Computed values

When the reaction Si-C + HF → Si-F + H-C of one molecule with one Si-C bond in amorphous organosilicate dielectric (SiCOH) with a CH₂ bridge fraction of 0.25 (model composition Si₃₂C₁₆O₄₈H₃₂) (mean of representative bonds, n = 3) is calculated with r2SCAN on r2SCAN+rVV10 geometries (remark: the same calculation in r2SCAN+rVV10 missed its lab check on reaction energies; the glass is a bond-switching model), the ΔE_rxn (vs. free molecule + empty glass, negative = favourable) is -0.61 eV. We ran r2SCAN on a monolayer of SnSe isostructural with SnS (biaxial strain ε = +1%, relaxation started from a polar configuration) (remark: not checked against measurements) and found that its armchair-direction 2D stress (positive in tension) is 0.31 N/m and its σ_2D along the zigzag direction (tensile > 0) is 0.53 N/m. We ran PBEsol ΔSCF on r2SCAN+rVV10 geometries on a surface N atom (bonded to 2 Si; accepting an H bond from N; 1.8 Å below the adsorbate-free surface's top heavy atom) beside intact adsorbed BuNH2 on NH₂/NH-terminated a-Si₃N₄ (4.3 NH₂ nm⁻², 4.3 NH nm⁻²) (0.86 nm⁻² coverage) (remark: its lab check passed, but had no case like this; one small patch, and a learned potential made the glass; the surface is metastable, as it has a lower form; a bond of the surface opens) and found that its N 1s binding energy (referenced to the vacuum level of the adsorbate-free surface, calibrated to one measured line) is 399.65 eV and its XPS chemical shift of N 1s from the substrate component is -1.51 eV. When the Y adatom on Al-terminated D019 Al3Y(10-11) (bulk-terminated, minimum-surface-energy termination) is calculated with RPBE + transition-state theory with r2SCAN vibrations (remark: the same calculation in r2SCAN missed its lab check on pure metals' adatoms; its lowest form is Y on Al's site plus Al adatom; this ideal face wouldn't be stable in equilibrium), the log10[Dd (cm²/s)] along [010] at T = 300 °C is -7.8, the log10 [δ_sD_s (cm³/s)] along [010], 100 °C, stoichiometric compound is -34.5, the log10 [δ_sD_s (cm³/s)] along [010], 300 °C, stoichiometric compound is -25.3 and the log10 [δ_sD_s (cm³/s)] along [010], 400 °C, stoichiometric compound is -22.8. When the ZrSe₂(1L)/In₂S₃(1L) stack (polar In₂S₃, α-In₂Se₃ prototype) (1×1/1×1 stack, matching strain applied to the polar layer, its 6-fold side facing ZrSe₂ and its polarization P pointing away) is calculated with rev-vdW-DF2 (remark: not checked against measurements; rough, as the gap is nearly or fully closed), the VB edge position relative to E_vac on the upper side is -5.760 eV and the E_CBM − E_vac (top side) is -5.677 eV. We ran scalar-relativistic PBE0 on an isolated pair of neutral O and Sr atoms (lowest electronic state found, head-on collision, by centre-of-mass energy) (remark: not checked against measurements) and found that its turning-point distance for a collision energy of 1 eV is 1.426 Å, its turning-point distance for a collision energy of 3 eV is 1.369 Å, its turning-point distance for a collision energy of 10 eV is 1.236 Å, its turning-point distance for a collision energy of 30 eV is 1.059 Å, its turning-point distance for a collision energy of 100 eV is 0.844 Å and its turning-point distance for a collision energy of 300 eV is 0.643 Å. When an I dopant on a Te site (I_Te) in alpha-germanium telluride in R3m (atoms exchanged with reservoirs of the pure elements) is calculated with r2SCAN+rVV10 with HSE06 band edges (remark: not checked against measurements), the ΔHf (EF = E_VBM + Eg/2) is 0.55 eV and the defect charge state q (EF at midgap) is 1 e. We ran r2SCAN+rVV10 on the reaction WCl5 → WCl4* + Cl* at a full inhibitor layer of (dimethylamino)trimethylsilane (bound by SiMe3(NMe2) → SiC5H14N* + ½ H2; 2.0 per nm²), less one molecule per cell, on bare W(110) (1.48 nm² cell) (remark: not checked against measurements; from a constrained structure, not a true saddle) and found that its saddle-point energy relative to the isolated reactants is -6.58 eV and its ETS − EIS, with the adsorbed state as initial state (IS) is 0.13 eV. When a Si-site vacancy (V_Si) in α-quartz silica (charge -1, spin 1/2, about C1 symmetry, nucleus: O with 1 O at 1.44 Å and 1 Si at 1.74 Å, part of the defect, 2.92 Å from the atom with the most spin) is calculated with HSE06 (remark: this charge is never the stable one), the smallest-magnitude principal value of the ¹⁷O hyperfine tensor is 0.42 MHz, the ¹⁷O HFC principal value Aii (second largest in magnitude) is 1.28 MHz, the ¹⁷O principal hyperfine coupling constant (largest in magnitude) is -5.30 MHz and the core-polarization contribution to the ¹⁷O isotropic hyperfine coupling constant is 0.97 MHz. When the NH₃* + Cl* -> NH₂* + HCl* step on the Al-terminated Al₃Ta(110) slab is calculated with rev-vdW-DF2 (remark: not checked against measurements), the reaction energy with each species adsorbed separately is 1.00 eV. We ran a collision-limit estimate on CCSD(T)//PBE0-D3(BJ) on the gas-phase reaction As(OEt)3 → As(OEt)2 + OEt (remark: not checked against measurements) and found that its log10 of an upper bound on the high-pressure rate constant in s⁻¹ at 200 °C is -16.1, its log10 of an upper bound on the high-pressure rate constant in s⁻¹ at 300 °C is -9.7 and its log10 of an upper bound on the high-pressure rate constant in s⁻¹ at 400 °C is -5.2. When the gas-phase reaction AlH2(CH3) → AlH(CH3) + H is calculated with ωB97M-V//PBE0-D3(BJ) (remark: not checked against measurements), the heat of reaction, ΔH, at 298 K is 361.4 kJ/mol. We ran HSE06 on r2SCAN geometries on an In atom (neighbours O at 2.05, 2.09, 2.10, 2.13 and 2.54 Å; nearest metal Ga at 3.08 Å; 5.06 Å from the defect) at an O vacancy (charge +1; the missing O was bonded to 3 Ga; nearest metals Ga at 2.0 Å, Ga at 2.1 Å, Ga at 2.4 Å, Ga at 2.8 Å and Ga at 3.3 Å) in amorphous In-Ga mixed oxide with a molar In-to-Ga ratio of 1:2 (remark: a learned potential made the glass; this form is never the stable one in HSE06) and found that its local s spin magnetization inside the PAW sphere is 0.008 electrons, its p-projected spin density integrated over the atomic PAW sphere is 0.004 electrons and its on-site d spin population (PAW sphere) is 0.001 electrons. When the aqueous [NbF₄(OH)(H₂O)] complex (octahedral coordination, spin singlet) is calculated with B3LYP-D4/C-PCM with 12 explicit outer waters (remark: a species often fell apart among outer waters), the average niobium–fluorine bond length is 1.933 Å, the mean Nb–O(hydroxido) bond length is 1.809 Å, the average niobium–water bond length is 2.199 Å, the no. of H-bonds donated to outer H₂O is 3 and the nHB accepted from outer-shell waters is 3. We ran r2SCAN on polar orthorhombic Hf₀.₅Zr₀.₅O₂ (space group Pca2_1) with 6.25% of the cations replaced by Ga and 3.12% of the anions replaced by F (zero stress, single Hf₁₅Zr₁₅Ga₂O₆₂F₂ SQS, homogeneous polarization switching via the tetragonal phase) (remark: the same calculation in r2SCAN+rVV10 missed its lab check; the tetragonal structure is distorted; real films switch at far lower fields) and found that its intrinsic coercive field from the maximum slope of the switching path, forward is 12.9 MV/cm and its Ec (intrinsic, max. path slope, backward) is 8.0 MV/cm. When SiHF₃ adsorbate on Ni-terminated δ-Ni₂Si(100) (lattice axes b < a < c) is calculated with RPBE//rev-vdW-DF2 (remark: the same calculation in rev-vdW-DF2 missed its lab check on binding energies; some starts fell apart, so it may be short-lived), the Gibbs free energy change on adsorption (harmonic) at 200 °C and 10 Pa is 0.77 eV, the Gibbs free energy change on adsorption (harmonic) at 300 °C and 10 Pa is 1.02 eV and the Gibbs free energy change on adsorption (harmonic) at 400 °C and 10 Pa is 1.26 eV.